First-principles data

Compound  Space group  System  Functional  Remark  Result
CH3CH(CH3)OH* dissociation to CH3CH(CH2)OH* + H* at the (111) surface of platinum  -  -  r2SCAN+rVV10//rev-vdW-DF2  not checked against measurements  ΔE of reaction with adsorbates at infinite separation -0.28 eV
amorphous indium-gallium oxide (1:2 In:Ga)  -  O atom (neighbours Ga at 1.91 Å (which has 5 O), Ga at 2.00 Å (5 O), In at 2.10 Å (5 O)), defect-free, quenched sample 3, 1 eV broadening, energy scale calibrated to ZnO's measured peak  LAK with a full core hole on r2SCAN geometries  not checked against measurements; a learned potential made the glass  O K-edge absorption cross section at the 1st of 5 peaks 0.83 Mb; σ_abs at O K-edge peak 2 of 5 0.83 Mb; O K-edge XANES intensity at the top of peak 3 of 5 (as a cross section) 0.90 Mb; O K-edge absorption cross section at the 4th of 5 peaks 0.60 Mb; O K-edge absorption cross section at the 5th of 5 peaks 0.48 Mb
initially bare Cu(110), then modified (added S: 11.2 per nm²)  -  recoil ejection of S from the surface, kick along the outward normal to the S atom, which has 4 S-Cu bonds to the surface and is outermost, 0.72 nm² cell at 0 K  r2SCAN molecular dynamics  not checked against measurements  estimated asymptotic outward kinetic energy of S for an initial recoil energy of 6.542 eV 0.50 eV; estimated asymptotic outward kinetic energy of S for an initial recoil energy of 7.999 eV 2.16 eV
Al3Ru2  I4/mmm, No. 139  vacancy-mediated Zr diffusion, on Al's site, paired with a vacancy of Al  RPBE on r2SCAN geometries  the same calculation in r2SCAN missed its lab check; a lower, disordered structure isn't counted; an upper bound  activation energy of diffusion at a fixed vacancy concentration 1.25 eV
an intermediate of the gas-phase ligand exchange HfF4 + BCl3 → HfClF3 + BCl2F  -  singlet, with both the old and the new bonds  r2SCAN-D4//ωB97X-D3(BJ)  not checked against measurements  ΔH(298 K) relative to separated reactants -49.8 kJ mol⁻¹
a-In–Ga–Zn–O with cation ratio In:Ga:Zn = 3:2:1  -  O atom (neighbours Ga at 1.85 Å (which has 4 O), Zn at 1.86 Å (4 O), In at 2.06 Å (5 O); 2.32 Å from the defect) at an O vacancy (charge +2; the missing O was bonded to 1 In, 2 Ga and 1 Zn; nearest metals In at 2.3 Å, Zn at 2.4 Å, Ga at 2.6 Å, Ga at 2.7 Å and Ga at 3.1 Å)  r2SCAN meta-GGA  not checked against measurements; a learned potential made the glass; without the cell's charged background, about 0.2 eV higher per unit of positive charge; with the core hole its sign may differ  O 1s BE shift (initial state only) vs. mean O BE of the defect-free film 0.59 eV; initial-state O 1s core-level binding energy shift relative to the same atom in the defect-free structure 0.54 eV
restructured clean β-Si3N4(0001) after a surface uptake of 2.7 HF nm⁻²  -  1.50 nm² cell  r2SCAN+rVV10  a rebuilt layer, which a real surface needn't reach  Bader charge state (average net charge) of newly added F attached to 1 Si -0.87 e; average F-Si distance for added F with 1 bonded Si neighbors 1.587 Å
Al3Ni  Pnma  interstitial C next to a vacancy of Ni  PBEsol + defect scattering theory  not checked against measurements; a host atom left its site as it relaxed; another form has nearly the same energy  average residual resistivity per at.% over crystal directions, dilute limit 44.5 μΩ cm per at.%
amorphous SiO2 on an amorphous InGaZnO4 substrate  -  added F atom (bonded to 1 Si at 1.61 Å; 0.4 Å into the amorphous InGaZnO4 from the interface) at an O vacancy with added H and F (charge +2; 0.3 Å into the amorphous InGaZnO4 from the interface) in a stack  HSE06 ΔSCF  atoms' shifts narrowly missed their lab check; one small model of the interface; includes a wider rearrangement of the stack  F 1s BE vs. amorphous InGaZnO4 VBM (calibrated to one measured line) 684.39 eV
bilayer of H-MoSeTe (Te-Mo-Se from the bottom) on H-MoSeTe (Se-Mo-Te from the bottom) in AbA CbC stacking  -  sites lettered from the bottom, anions in capitals  rev-vdW-DF2 with spin-orbit coupling  not checked against measurements  E_VBM(K) − E_vac (top side) -5.606 eV; fraction of the VBM state localized on layer 1 from the bottom 50 %; fraction of the VBM state localized on layer 2 from the bottom 50 %; vacuum-aligned CBM at fractional position 0.58 along Γ→K (top-side vacuum reference) -4.509 eV; share of the CBM partial charge density in layer 1 from the bottom 50 %; share of the CBM partial charge density in layer 2 from the bottom 50 %
amorphous In-Ga oxide (In:Ga = 1:1)  -  O atom (bonded to 3 In and 1 Ga; 2.49 Å from the defect) at an O vacancy holding one H (charge -1; as H on metal; the missing O was bonded to 3 In and 1 Ga; nearest metals In at 1.6 Å, Ga at 1.7 Å, In at 2.4 Å, In at 2.4 Å and Ga at 3.6 Å)  r2SCAN meta-GGA  such values missed their lab check; a learned potential made the glass; metals trap two of the electrons, and in HSE06 such forms are almost never as stable as charge +1; the sign means little, as η is near 1  ¹⁷O quadrupole coupling C_Q (eQV_zz/h) 3.31 MHz; quadrupolar asymmetry parameter ηQ 0.97
trimolybdenum silicide  Pm-3n, No. 223  Ga solute, rich limits set by the pure elements or spontaneous vacancies, ignoring other compounds  PBEsol on r2SCAN geometries  the same calculation in r2SCAN missed its lab check; this route is in doubt  equilibrium activation energy Q for diffusion via Mo vacancies in the Mo-rich limit, measured from its lowest-energy site 6.64 eV; Q (V_Mo mechanism, equilibrium, Si-rich, from the most stable site) 4.18 eV
Cu(dmap)2 adsorbed on Al/Cu-terminated θ-CuAl2(101)  -  dmap: 1-dimethylamino-2-propoxide  r2SCAN+rVV10//rev-vdW-DF2  the same calculation in rev-vdW-DF2 missed its lab check on binding energies; a bond is so stretched that an adsorbate may be little more than its pieces; some starts fell apart, so it may be short-lived  ΔG_ads (harmonic approximation, 200 °C, 10 Pa) -2.84 eV; ΔG_ads (harmonic approximation, 300 °C, 10 Pa) -2.56 eV; ΔG_ads (harmonic approximation, 400 °C, 10 Pa) -2.28 eV
2H-MoTe2  P63/mmc  Na on Mo's site  DD-RSH-CAM  this charge state isn't settled  nearest-neighbour Na–Te distance, charge state 0 2.87 Å; Δr(Na) from the lattice site, q = 0 0.17 Å; nearest-neighbour Na–Te distance, charge state -1 2.85 Å; Δr(Na) from the lattice site, q = -1 0.17 Å; nearest-neighbour Na–Te distance, charge state -2 2.84 Å; Δr(Na) from the lattice site, q = -2 0.18 Å
a-In–Ga–Zn–O with cation ratio In:Ga:Zn = 5:1:6  -  O atom (bonded to 1 In and 3 Zn; 3.56 Å from the defect) at interstitial H (charge -1; as a hydroxyl; nearest metals Zn at 2.3 Å, Zn at 2.4 Å, Zn at 2.5 Å, In at 2.9 Å and Zn at 2.9 Å)  LAK on r2SCAN geometries  such values missed their lab check; a learned potential made the glass; it may ionize in a larger cell; metals trap two of the electrons, and in HSE06 such forms are almost never as stable as charge +1; includes a lasting rearrangement of the glass  ¹⁷O quadrupole coupling C_Q (eQV_zz/h) -1.64 MHz
monoclinic hafnium dioxide  P2_1/c, No. 14  C-on-O substitution next to a Sn-on-Hf substitution, on the O site with 3 Hf neighbours at a mean 2.08 Å, net spin 1 μB at charge +3 and 0 μB at charge +2  DD-r2SCAN  it has rearranged away from the named sites; one charge is never the lowest (negative U); the host also self-traps holes; such barriers missed their lab check, and real ones can be far lower  ΔEb for hole capture, q = +2 (classical, from potential energy curves along the configuration coordinate) 0.56 eV; activation barrier for capture of a hole at charge +2, Marcus model 0.28 eV